| Formula | Symmetry | Functional | Result | measured |
|---|---|---|---|---|
| hexagonal Ti6Sn2P | P-62m, no. 189 | the bands' velocities (r²SCAN, with PBEsol's spin-orbit correction) | plasma frequency (r2SCAN, with any SOC correction) 2.38 eV | - |
| B-phase vanadium dioxide | - | HSE06, harmonic | highest zone-centre mode wavenumber from HSE06 neglecting LO/TO splitting 966 cm⁻¹; minimum phonon frequency ω_min from the HSE06 hybrid functional (negative if imaginary, otherwise 0) -257 cm⁻¹; lowest ω_opt(Γ) from HSE06 (< 0 if imaginary) -257 cm⁻¹; lowest phonon frequency at cell-doubling wavevectors (HSE06, negative if imaginary) -254 cm⁻¹; upper limit of the phonon spectrum calculated with HSE06 1069 cm⁻¹ | VO2 (low-temperature phase, P21/c): highest zone-centre phonon = 710 cm⁻¹ (infrared-active, E perpendicular to a_m, infrared spectroscopy) |